Calculated properties

When tetragonal Cs3 H4 Rh1 in I4/mmm, #139 is calculated with r²SCAN, the density is 4.84 g/cc, the formation energy ΔEcp relative to the most competing phases is 30 meV atom⁻¹ and the crystal binding energy relative to isolated atoms is 2.40 eV atom⁻¹.
When tetragonal Ba1 Po2 in I4/mcm, #140 is calculated with r²SCAN+rVV10, the density is 7.40 g/cc, the formation energy ΔEcp relative to the most competing phases is 28 meV atom⁻¹ and the crystal binding energy relative to isolated atoms is 3.60 eV atom⁻¹.
We ran r²SCAN+rVV10 on monoclinic As1 Cs1 O6 S1 in P2_1/m, #11 and found that its density is 4.06 g/cc, its formation energy ΔEcp relative to the most competing phases is -13 meV atom⁻¹ and its crystal binding energy relative to isolated atoms is 4.31 eV atom⁻¹.
When triclinic Al1 F7 Sc1 Tl1 in P-1, #2 (without spin polarization) is calculated with r²SCAN+rVV10, the density is 5.00 g/cc and the crystal binding energy relative to isolated atoms is 5.34 eV atom⁻¹.
We ran r²SCAN+rVV10 on monoclinic Be1 H5 O5 Sc1 in Cc, #9 and found that its density is 2.36 g/cc, its formation energy ΔEcp relative to the most competing phases is 39 meV atom⁻¹ and its crystal binding energy relative to isolated atoms is 4.80 eV atom⁻¹.
When KCuBr2Cl in I4/mcm is calculated with r²SCAN+rVV10, the density is 3.93 g/cc, the crystal binding energy relative to isolated atoms is 3.02 eV atom⁻¹ and the DOS at EF is 0.18 per eV per atom.
When MgMnNiGa in F-43m is calculated with r²SCAN, the density is 6.16 g/cc, the crystal binding energy relative to isolated atoms is 3.30 eV atom⁻¹ and the DOS at EF is 0.231 per eV per atom.
When orthorhombic Ca1 Pd1 Sr1 in Pnma, #62 is calculated with r²SCAN, the density is 4.35 g/cc, the formation energy ΔEcp relative to the most competing phases is 14 meV atom⁻¹, the crystal binding energy relative to isolated atoms is 3.15 eV atom⁻¹ and the DOS at EF is 0.41 per eV per atom.
When orthorhombic Cu1 S3 Ta1 in Cmcm, #63 is calculated with r²SCAN, the density is 6.83 g/cc, the formation energy ΔEcp relative to the most competing phases is 107 meV atom⁻¹, the crystal binding energy relative to isolated atoms is 4.96 eV atom⁻¹ and the DOS at EF is 0.06 per eV per atom.
When cubic N2 P1 in Pa-3, #205 is calculated with GGA-PBE, the density is 3.64 g/cc, the formation energy ΔEcp relative to the most competing phases is 1011 meV atom⁻¹, the crystal binding energy relative to isolated atoms is 3.90 eV atom⁻¹ and the DOS at EF is 0.24 per eV per atom.
When orthorhombic Ni2 Sn1 Zr6 in Immm, #71 is calculated with r²SCAN, the density is 7.12 g/cc, the formation energy ΔEcp relative to the most competing phases is 106 meV atom⁻¹, the crystal binding energy relative to isolated atoms is 5.48 eV atom⁻¹ and the DOS at EF is 1.21 per eV per atom.
When rhombohedral Ac1 Ba1 Hf1 O6 Sc1 in R3, #146 is calculated with r²SCAN, the density is 7.98 g/cc, the formation energy ΔEcp relative to the most competing phases is 21 meV atom⁻¹ and the crystal binding energy relative to isolated atoms is 7.02 eV atom⁻¹.
As measured, CdSiAs2 (I-42d) has a density of 5.12 g/cm³ (chalcopyrite, from lattice constants). We ran r²SCAN on chalcopyrite cadmium silicon diarsenide and found that its density is 5.04 g/cc, its formation energy ΔEcp relative to the most competing phases is -48 meV atom⁻¹ and its crystal binding energy relative to isolated atoms is 3.07 eV atom⁻¹.
When monoclinic Fe1 Mn1 Si2 in P2_1, #4 is calculated with r²SCAN, the density is 6.11 g/cc, the formation energy ΔEcp relative to the most competing phases is 37 meV atom⁻¹, the crystal binding energy relative to isolated atoms is 4.60 eV atom⁻¹ and the DOS at EF is 0.50 per eV per atom.
When Ag3Zr2F14 in C2/m is calculated with GGA-PBE, the density is 4.23 g/cc, the formation energy ΔEcp relative to the most competing phases is 4 meV atom⁻¹ and the crystal binding energy relative to isolated atoms is 4.39 eV atom⁻¹.
When Cs3Fe3O2Cl8 in Imm2 is calculated with r²SCAN+U, the density is 2.47 g/cc.
We ran r²SCAN+rVV10 on cubic Ga5 Ni4 Ta3 in P-43m, #215 and found that its density is 10.16 g/cc, its formation energy ΔEcp relative to the most competing phases is 133 meV atom⁻¹, its crystal binding energy relative to isolated atoms is 5.26 eV atom⁻¹ and its DOS at EF is 0.48 per eV per atom.
We ran r²SCAN+rVV10 on orthorhombic Cl1 F2 O1 Pa1 in Pnma, #62 and found that its density is 5.54 g/cc and its crystal binding energy relative to isolated atoms is 6.08 eV atom⁻¹.
We ran r²SCAN on BaLaCu2O5 in P4/mmm and found that its density is 6.61 g/cc, its formation energy ΔEcp relative to the most competing phases is 59 meV atom⁻¹, its crystal binding energy relative to isolated atoms is 5.15 eV atom⁻¹ and its DOS at EF is 0.33 per eV per atom.
When monoclinic Fe1 O6 Sr2 Ta1 in P2_1/c, #14 is calculated with r²SCAN+U, the density is 6.73 g/cc and the formation energy ΔEcp relative to the most competing phases is -48 meV atom⁻¹.
When hexagonal La1 Rh1 Sn1 in P-62m, #189 is calculated with r²SCAN, the density is 8.66 g/cc, the crystal binding energy relative to isolated atoms is 5.15 eV atom⁻¹ and the DOS at EF is 0.83 per eV per atom.
Experiment gives Na2ZrCl6 (P-3m1) a density of 2.43 g/cm³ (298 K). We ran GGA-PBE on Na2ZrCl6 in Pnnm and found that its density is 2.19 g/cc, its formation energy ΔEcp relative to the most competing phases is -32 meV atom⁻¹ and its crystal binding energy relative to isolated atoms is 3.77 eV atom⁻¹.
We ran r²SCAN on ThCr2Si2-type TlCo2S2 in I4/mmm, #139 and found that its density is 6.81 g/cc, its formation energy ΔEcp relative to the most competing phases is 54 meV atom⁻¹, its crystal binding energy relative to isolated atoms is 3.87 eV atom⁻¹ and its DOS at EF is 0.39 per eV per atom.
When hexagonal Li2 Mn1 N1 in P6/mmm, #191 is calculated with r²SCAN, the density is 3.06 g/cc, the formation energy ΔEcp relative to the most competing phases is 0 meV atom⁻¹, the crystal binding energy relative to isolated atoms is 3.30 eV atom⁻¹ and the DOS at EF is 0.14 per eV per atom.
When monoclinic Be1 Ca2 Pd1 Pt2 in P2_1/m, #11 is calculated with r²SCAN, the density is 8.79 g/cc, the formation energy ΔEcp relative to the most competing phases is 109 meV atom⁻¹, the crystal binding energy relative to isolated atoms is 4.67 eV atom⁻¹ and the DOS at EF is 0.41 per eV per atom.
Experimentally, La3Al (P63/mmc) has a density of 5.971 g/cm³ (hexagonal, X-ray density). We ran r²SCAN on Ni3Sn-type La3Al in P63/mmc and found that its density is 5.95 g/cc, its formation energy ΔEcp relative to the most competing phases is -26 meV atom⁻¹, its crystal binding energy relative to isolated atoms is 4.11 eV atom⁻¹ and its DOS at EF is 1.15 per eV per atom.
When rhombohedral Ba1 P2 Sn2 in R-3m, #166 is calculated with GGA-PBE, the density is 5.11 g/cc, the formation energy ΔEcp relative to the most competing phases is -15 meV atom⁻¹, the crystal binding energy relative to isolated atoms is 3.57 eV atom⁻¹ and the DOS at EF is 0.01 per eV per atom.
Experimentally, Pb2MgWO6 (C2221) has a density of 9190 kg/m³. We ran r²SCAN on Pb2MgWO6 in Fm-3m and found that its density is 9.42 g/cc, its formation energy ΔEcp relative to the most competing phases is 16 meV atom⁻¹ and its crystal binding energy relative to isolated atoms is 5.32 eV atom⁻¹.
We ran GGA-PBE on orthorhombic Hf3 Ni2 Ti1 in Fmm2, #42 and found that its density is 11.22 g/cc, its crystal binding energy relative to isolated atoms is 5.98 eV atom⁻¹ and its DOS at EF is 1.02 per eV per atom.
We ran r²SCAN on tetragonal Bi1 O2 U2 in I4/mmm, #139 and found that its density is 11.80 g/cc and its crystal binding energy relative to isolated atoms is 6.21 eV atom⁻¹.
In the lab, Al1 Zr2 (phase not stated) shows a density of 5.654 g/cm³ (X-ray density). We ran GGA-PBE on tetragonal Al1 Zr2 in I4/mmm, #139 and found that its density is 5.58 g/cc, its formation energy ΔEcp relative to the most competing phases is 92 meV atom⁻¹, its crystal binding energy relative to isolated atoms is 5.56 eV atom⁻¹ and its DOS at EF is 0.86 per eV per atom.
We ran r²SCAN on orthorhombic B3 Cl1 O9 Sr5 in C222_1, #20 and found that its density is 4.08 g/cc, its formation energy ΔEcp relative to the most competing phases is -1 meV atom⁻¹ and its crystal binding energy relative to isolated atoms is 6.11 eV atom⁻¹.